Calculated properties

[r²SCAN ΔSCF] amorphous InGaZnO4 (cooled at 3 K/ps), metal atom (of those within 4 Å) whose 1s level changes most at interstitial H (charge +1) (remark: not checked against measurements; a learned potential made the glass; some sites include a lasting rearrangement of the glass): scatter (1σ) of the core-level Ga 2p binding-energy shift (over 5 sites where that is Ga) = 0.27 eV, scatter (1σ) of the core-level In 3d binding-energy shift (over 15 sites where that is In) = 0.24 eV
[r²SCAN ΔSCF] amorphous-phase Ga2O3, nearest metal to an H on metal at an O vacancy holding one H (charge +1) (remark: not checked against measurements; a learned potential made the glass; some sites include a lasting rearrangement of the glass): scatter (1σ) of the core-level Ga 2p binding-energy shift (over 12 sites where that is Ga) = 0.25 eV
[HSE06 ΔSCF on r²SCAN geometries] amorphous In-Ga-Zn oxide (In:Ga:Zn = 1:4:1), nearest metal to an H on metal at an O vacancy holding one H (charge -1; with two electrons trapped on metals) (remark: not checked against measurements; a learned potential made the glass; some sites may ionize in a larger cell; some sites include a lasting rearrangement of the glass; most sites are probably less stable than at charge +1): scatter (1σ) of the core-level Ga 2p binding-energy shift (over 6 sites where that is Ga) = 0.33 eV
[HSE06 ΔSCF on r²SCAN geometries] amorphous In-Ga-Zn oxide (In:Ga:Zn = 2:3:1), metal atom (of those within 4 Å) whose 1s level changes most at interstitial H (charge +1) (remark: not checked against measurements; a learned potential made the glass): scatter (1σ) of the core-level Ga 2p binding-energy shift (over 5 sites where that is Ga) = 0.28 eV